First-principles data

With WC, we obtain for the (10-10) facet of trigonal CdSn₂Te₃ (space group P-3m1) (3.9 Å film) an ionization potential of 4.48 eV. With DFT (PBEsol), we obtain for a (001)-oriented film of Sc₂SnO₅ (about 10 Å thick (on the ordered crystal's own axes), with S for the outermost O) an ionization potential of 6.37 eV. With PBE+D4, we obtain for the (110) facet of cubic CsCl (space group Pm-3m) (14.0 Å film) an ionization potential of 5.17 eV. Experimentally, CsCl (Pm-3m) has an ionisation energy of 7.71 eV (photoelectric threshold). With DFT-LDA, we obtain for an isolated sheet of trigonal WSSe (space group P-3m1) (2 layers) an ionization potential of 4.67 eV. Calculations on a (110)-oriented film of AlAs (about 12 Å thick, with Sb for the outermost As) with DFT-LDA yield an ionization potential of 4.97 eV. Calculations on the (11-20) facet of rhombohedral ordered In₀.₅Al₀.₅P (space group R3m) (8.0 Å film) with HSE06 hybrid DFT yield an ionization potential of 5.95 eV. With r2SCAN meta-GGA, we obtain for the (11-20) facet of rhombohedral ordered Sc₀.₅In₀.₂₅Al₀.₂₅N (space group R-3m) (6.3 Å film) an ionization potential of 4.26 eV. Calculations on an isolated sheet of tetradymite-type Sb₂SeTe₂ (space group R-3m) (1 layer) with r2SCAN+D3(BJ) yield an ionization potential of 5.02 eV. With optB88-vdW, we obtain for the (010) facet of rhombohedral ordered Sn₀.₅Ge₀.₅Se₀.₅Te₀.₅ (space group R3m) (4.2 Å film) an ionization potential of 4.89 eV. Calculations on the (11-20) facet of rhombohedral ordered SrClBr₀.₅I₀.₅ (space group R3m) (4.8 Å film) with revPBE+D3 yield an ionization potential of 5.90 eV. Calculations on the (11-20) facet of rosiaite-type CaSb₂O₆ (10.5 Å film) with DFT (PBE) yield an ionization potential of 7.07 eV. Calculations on the (001) facet of monoclinic NaSbO₂ (space group C2/c) (4.4 Å film) with TPSS yield an ionization potential of 4.91 eV. Calculations on the (11-20) facet of trigonal SrCd₂Sb₂ (space group P-3m1) (7.1 Å film) with DFT (PBEsol) yield an ionization potential of 3.99 eV. Calculations on an isolated sheet of rhombohedral ordered In₀.₅Ga₀.₅S (space group R3m) (3 layers) with PBEsol+D3 (remark: doubtful) yield an ionization potential of 5.34 eV. With RPBE, we obtain for the (010) facet of monoclinic ZrO₂ (7.9 Å film) an ionization potential of 3.33 eV. Calculations on an isolated sheet of monoclinic ordered Sn₀.₅Ge₀.₅Sb₂Te₄ (space group Cm) (1 layer) with PBE+D3(BJ) (remark: doubtful) yield an ionization potential of 4.95 eV. Calculations on the (10-10) facet of wurtzite CdTe (space group P6₃mc) (12.1 Å film) with DFT (PBE) yield an ionization potential of 5.31 eV. Experiment gives CdTe (F-43m) an ionisation energy of 5.9 eV (sum of gap and electron affinity). Calculations on the (11-20) facet of trigonal Cd₂PI (space group P3m1) (8.7 Å film) with DFT (PBEsol) yield an ionization potential of 5.29 eV. With DFT (PBE), we obtain for a (100) film of HfO2 (about 10 Å thick) an ionization potential of 7.70 eV. With PW91, we obtain for the (100) facet of orthorhombic Ga₂NP (space group Pmn2₁) (5.2 Å film) an ionization potential of 5.61 eV. Calculations on the (11-20) facet of trigonal Si₂CGe (space group P3m1) (3.4 Å film) with DFT (PBEsol) yield an ionization potential of 4.89 eV. With DFT-LDA, we obtain for the (11-20) facet of rhombohedral Al₂O₃ (space group R3m) (9.1 Å film) an ionization potential of 6.87 eV. Calculations on the (110) facet of ZB InP (6.2 Å film) with HSEsol yield an ionization potential of 5.64 eV. As measured, it has an ionisation energy of 5.69 eV (zincblende, (110) face, 300 K, photoemission). Calculations on the (010) surface of Mg4CdO5 (space group Immm) (8.7 Å film) with PBE+D3 yield an ionization potential of 4.77 eV.